cesium gold arsenide CsAuAs (Cmce)
functional: r2SCAN
E_f: -0.6 eV/atom

scandium chromium fluoride ScCrF5 (C2/c)
functional: r2SCAN+U
D_calc: 3.36 g/cm3
energy above the lowest-energy combination of other phases: 31 meV per atom

KNpIrH6 (P4/nmm)
functional: r2SCAN
max. atomic moment: 3.66 Bohr magnetons
modulus of the electron spin polarization P(E_F): 38 %

thallium lead oxide Tl2PbO2 (Pna21)
functional: HSE06
computed bandgap energy: 1.5 eV